Simulation summary

| compound | symmetry | functional | result |
|---|---|---|---|
| Rb2CaH4 | I4/mmm, no. 139 | an optimally tuned hybrid (PBE-based) | tuned short-range Hartree–Fock exchange fraction 45.1 %; ⟨r²⟩ − ⟨r⟩² of the Wannier function used for tuning 1.82 Å² |
| Zn5Te4S | I-4 | HSE06 | calculated direct band gap 2.36 eV |